Calculated properties

Within r2SCAN meta-GGA, ZrMn2Fe3 (No. 160) is found to have a compression modulus of 120 GPa. Within r2SCAN meta-GGA, ordered W0.5Mo0.5O3 (No. 14) is found to have a compression modulus of 38 GPa. NaNiGa2Al4 (No. 123) was studied in r2SCAN meta-GGA, where its compression modulus equals 77 GPa. Within r2SCAN meta-GGA, CdZnGeSe4 (No. 82) is found to have a compression modulus of 35 GPa. Within r2SCAN meta-GGA, Ta3VC4 (No. 65) is found to have a compression modulus of 304 GPa. Cu5Zn3Al3 (P3m1) was studied in r2SCAN meta-GGA, where its compression modulus equals 125 GPa. NaPO2F2 (C2/c) was studied in r²SCAN+rVV10, where its compression modulus equals 17 GPa. Within r2SCAN meta-GGA, scandium(III) sulfide (No. 176) is found to have a compression modulus of 49 GPa. LiGaTi2O6 (No. 8) was studied in r2SCAN meta-GGA, where its compression modulus equals 183 GPa. B2NOF7 (No. 1) was studied in r²SCAN+rVV10, where its compression modulus equals 17 GPa. NdLuSc2O6 (No. 31) was studied in r2SCAN meta-GGA, where its compression modulus equals 178 GPa. Ba2Hf2Ge3O12 (No. 19) was studied in r2SCAN meta-GGA, where its compression modulus equals 69 GPa. NaHg5 (No. 71) was studied in r2SCAN meta-GGA, where its compression modulus equals 26 GPa. Within r²SCAN+U, double perovskite Sr2CoTeO6 is found to have a compression modulus of 139 GPa. Rh3IrW2O12 (No. 35) was studied in r²SCAN+U, where its compression modulus equals 262 GPa. Sc2ZnGa3Al9Si (No. 47) was studied in r2SCAN meta-GGA, where its compression modulus equals 89 GPa. enargite (Cu3AsS4) was studied in r2SCAN meta-GGA, where its compression modulus equals 82 GPa. TlLa2NbMo2O12 (No. 2) was studied in r2SCAN meta-GGA, where its compression modulus equals 58 GPa. LiCuO2 (No. 141) was studied in r²SCAN+U, where its compression modulus equals 95 GPa. TlTiO(AsO4) (Pna21) was studied in r²SCAN+U, where its compression modulus equals 72 GPa. GaPSe2S2 (No. 5) was studied in r²SCAN+rVV10, where its compression modulus equals 28 GPa. Within r²SCAN+rVV10, MgTi4S7 (No. 164) is found to have a compression modulus of 50 GPa. In2GeO2N2 (Imma) was studied in r²SCAN+rVV10, where its compression modulus equals 186 GPa. Within r2SCAN meta-GGA, RbMgBO3 (No. 198) is found to have a compression modulus of 62 GPa.